Simulation summary

r²SCAN gives the (0001) facet of Sc₄Pd₂Al in R-3m, rhombohedral (d_slab = 7.3 Å) a mean distance to the nearest neighbour of 2.797 Å, a distance between the film's outermost nuclei of 5.671 Å and a shortest distance between two atoms of 2.769 Å.
r²SCAN gives the (101) facet of Sc₅Zn₄Al in P4/mmm, tetragonal (d_slab = 9.7 Å) a mean distance to the nearest neighbour of 2.832 Å, a distance between the film's outermost nuclei of 9.112 Å and a shortest distance between two atoms of 2.767 Å.
r²SCAN gives the (101) facet of TiNb₂B₂ in P4/mbm, tetragonal (d_slab = 11.5 Å) a mean distance to the nearest neighbour of 2.164 Å, a distance between the film's outermost nuclei of 10.78 Å and a shortest distance between two atoms of 1.769 Å.
GGA-PBEsol predicts that the (001) surface of CrIrCo2 in Cmcm (8.0 Å film) (remark: doubtful) has a mean distance to the nearest neighbour of 2.438 Å, a distance between the film's outermost nuclei of 6.031 Å and a shortest distance between two atoms of 2.424 Å.
r²SCAN predicts that the (010) facet of YTaN₂ in Pnma, orthorhombic (d_slab = 8.0 Å) has a mean distance to the nearest neighbour of 2.109 Å, a distance between the film's outermost nuclei of 6.538 Å and a shortest distance between two atoms of 1.984 Å.
HSE06+D3 predicts that a 2D sheet of ZrSSe in Pmn2₁, orthorhombic (thickness 1 layer) has a mean distance to the nearest neighbour of 2.593 Å, a height between the outermost atoms of 3.188 Å, a lattice constant a of 3.727 Å and a lattice constant b of 6.441 Å.
r²SCAN predicts that the (11-20) facet of Au₂SnBi in P-6m2, hexagonal (d_slab = 4.5 Å) has a mean distance to the nearest neighbour of 2.729 Å, a distance between the film's outermost nuclei of 2.897 Å and a shortest distance between two atoms of 2.700 Å.
r²SCAN predicts that the (100) surface of V10Mn in C2/m (6.9 Å film) has a mean distance to the nearest neighbour of 2.411 Å, a distance between the film's outermost nuclei of 5.705 Å and a shortest distance between two atoms of 2.316 Å.